Computed values

SiGe [No. 26] by SCAN => calculated direct gap E$_{g}$,dir 0.840 eV
VTa$_{3}$O$_{10}$ [No. 6] by r2SCAN+D3(BJ) => enthalpy of formation -2.90 eV per atom
Mo$_{2}$S$_{3}$Se, sheet by LDA (remark: doubtful) => conduction band minimum below the vacuum level 4.27 eV
PTeAsSe2, sheet, +1.5% uniaxial strain in its plane, at right angles to a shortest lattice vector by HSE06 (remark: doubtful: the step to a band edge, which was taken from another method's bands, may not hold here) => conduction band minimum below the vacuum level 4.57 eV
cubic AlLaO$_{3}$ [No. 221], -0.8% biaxial strain in the (001) plane by r2SCAN+D4 (remark: doubtful) => hole effective mass (harmonic mean over directions) 0.901 m_e
Na6SbBi [P-6m2], +0.5% uniaxial strain along [1-100] by PET-MAD-S 1.6 (machine-learned potential) => frequency of the lowest Γ-point optical mode (negative values denote imaginary frequencies) 34.99 cm-1
InAlPAs [Pmm2], at 1 GPa by PBE => volume 24.5 Å^3/atom
NbP [No. 109], -1.5% uniaxial strain along [001] by PBE => frequency of the lowest Γ-point optical mode (negative values denote imaginary frequencies) 175.2 cm-1
HfTaSi2 [R-3m], +2% uniaxial strain along [11-20], other dimensions held by PBEsol => mean nearest-neighbour distance 2.579 angstrom, min. Hf–1NN distance 2.636 angstrom, longest Hf–X distance (X = first-shell neighbor) 2.663 angstrom
Bi$_{2}$Lu$_{2}$AsCl [No. 156] by vdW-DF-cx => electronic density of states near the Fermi level (within about 0.4 eV) 0.661 states/eV per atom
PtWS$_{4}$ [No. 12] by LDA (remark: doubtful: it includes the strain energy of another functional's geometry) => enthalpy of formation -0.56 eV per atom
Cs$_{2}$Rb$_{2}$PCl [No. 166] by PET-OMat-S (machine-learned potential) => enthalpy of formation -0.79 eV per atom
Zr$_{2}$TiHfO$_{8}$ [No. 111], -1% uniaxial strain along [001] by PBEsol => calculated direct gap E$_{g}$,dir 3.406 eV
VMg$_{3}$O$_{4}$ [No. 221] by PBEsol => enthalpy of formation -2.47 eV per atom
Al$_{2}$B$_{2}$N$_{3}$Sb [No. 38], at 2 GPa by PBEsol => longest B–X distance (X = first-shell neighbor) 1.456 angstrom, ΔV/V -2.552 %
Lu$_{4}$Sb$_{3}$P [No. 221] by PBE (remark: doubtful) => volume 26.5 Å^3/atom